Computed values

| Compound | System | Functional | Remark | Result |
|---|---|---|---|---|
| amorphous SiO2 after drying, with exposed, strained Si and a free OH coverage of 1.4 per nm² | methoxo(methyl)bis(methylcyclopentadienyl)hafnium adsorbed, cell footprint 1.45 nm² | transition-state theory on HSE06-D3(BJ)//r2SCAN+rVV10 | not checked against measurements; one patch of a glass that a learned potential made; the slab has a lower form | Arrhenius activation energy of molecular desorption at 250 °C 2.06 eV; base-10 logarithm of the rate constant for desorption of the intact molecule in s⁻¹ at 150 °C -2.7; base-10 logarithm of the rate constant for desorption of the intact molecule in s⁻¹ at 250 °C 2.0; base-10 logarithm of the rate constant for desorption of the intact molecule in s⁻¹ at 350 °C 5.2; base-10 logarithm of the rate constant for desorption of the intact molecule in s⁻¹ at 450 °C 7.5 |
| amorphous HfO2 with 6.7 OH/nm² | reaction [C4H9S]* + Y(MeCp)3 → MeCp* + [C4H9S]Y(MeCp)2 (Y(MeCp)3 = tris(methylcyclopentadienyl)yttrium) at a full inhibitor layer of butanethiol (bound by BuSH + OH* → C4H9S* + H2O; 3.3 per nm²), surface cell area 1.19 nm², p = 10 Pa | transition-state theory on optB88-vdW//r2SCAN+rVV10 | not checked against measurements; crowded by its periodic images; from a constrained structure, not a true saddle; one patch of a glass that a learned potential made; with estimated vibrations | Arrhenius activation energy of the reaction from the adsorbed state at 250 °C 1.33 eV; log10 k_fwd (k_fwd in s⁻¹, adsorbed reactant) at 250 °C -1.7 |
| bare tungsten(110) | reaction C4H9S* + H2 → BuSH + H* at a full inhibitor layer of butanethiol (bound by BuSH → C4H9S* + ½ H2; 6.1 per nm²), surface cell area 1.48 nm², p = 10 Pa | transition-state theory on rev-vdW-DF2//r2SCAN+rVV10 | r2SCAN+rVV10 missed its lab check on layers' densities and losses; a higher saddle may lie on the way; a lower path may exist | log10 of the reverse rate constant in s⁻¹ at 250 °C 12.4; lg of the reactive collision probability at the surface at 250 °C -17.4 |
| bare copper(111) | reaction Hf(MeCp)2Me2 → Hf(MeCp)2Me* + Me* (Hf(MeCp)2Me2 = dimethylbis(methylcyclopentadienyl)hafnium) at a full inhibitor layer of butanethiol (bound by BuSH → C4H9S* + ½ H2; 6.1 per nm²), cell footprint 1.48 nm² | rev-vdW-DF2//r2SCAN+rVV10 | not checked against measurements; a higher saddle may lie on the way; a surface atom is drawn up, over an unknown barrier; from a constrained structure, not a true saddle; the top may be a constrained point on the way into the layer | transition-state energy referenced to the reactants at infinite separation 3.05 eV; TS energy on the inhibited surface relative to that on the uninhibited surface, each at its best site 3.07 eV |
| TiN (100), bare | tricarbonyl(trimethylenemethane)ruthenium adsorbed on a full inhibitor layer of acetone (bound by acetone → C3H5O* + ½ H2; 3.4 per nm²), less one molecule per cell,, cell footprint 1.78 nm² | r2SCAN+rVV10 | not checked against measurements | adsorption energy of the intact molecule, negative when bound -0.90 eV |
| bare ruthenium(0001) | reaction NiCp2 → C10H9Ni* + H* (by C-H scission; NiCp2 = bis(cyclopentadienyl)nickel) at a full inhibitor layer of (dimethylamino)trimethylsilane (bound by SiMe3(NMe2) → SiC5H14N* + ½ H2; 1.9 per nm²), cell footprint 1.57 nm² | rev-vdW-DF2//r2SCAN+rVV10 | not checked against measurements; the inhibitors move aside, over an unknown barrier | reaction energy from the separated reactants to the adsorbed products -0.85 eV |
| amorphous Al2O3 with a surface F density of 7.2 nm⁻² | reaction Hf(OtBu)4 → Hf(OtBu)3* + OtBu* (Hf(OtBu)4 = tetrakis(tert-butoxo)hafnium), cell footprint 2.22 nm² | ωB97M-V//r2SCAN+rVV10 | not checked against measurements; one patch of a glass that a learned potential made; the slab has a lower form | reaction energy from the separated reactants to the adsorbed products -4.13 eV |